CuScW2O8 [C2/c]; HSE06; theoretical Eg (direct) 2.04 eV
Ca3Ni2In3 [P-62m]; r2SCAN; enthalpy of formation -0.29 eV atom⁻¹
Co3 Pd7 [#12]; r2SCAN; maximum atomic magnetic moment μ_max 2.30 μB; saturation magnetic polarisation Js 0.71 T; abs((N_↑ − N_↓)/(N_↑ + N_↓)) at EF 54 %; FM stabilisation energy against the most favourable competing order 33 meV per magnetic atom
As2 Mg1 Zn2 [#164]; r2SCAN; enthalpy of formation -0.43 eV atom⁻¹
In2 Se1 Te2 [#9]; r²SCAN+rVV10; calculated density 5.50 g/cm^3; decomposition energy ΔEd (compound minus competing phases) 11 meV per atom; E_coh 3.08 eV atom⁻¹
Ga2 Se2 Te1 [#109], (103) facet; r²SCAN+rVV10; γ_surf 0.64 J m⁻²
Ga20 La11 O48 Sb1 [#22], (110) facet; r2SCAN; γ_surf 1.73 J m⁻²
Co4 Fe5 [#139], compare: elements; LDA; DFT-LDA atomic volume 10.56 A^3/atom; LDA-calculated formation enthalpy ΔHf at 0 K 0.127 eV atom⁻¹; largest magnetic moment on any atom from DFT-LDA 2.58 μB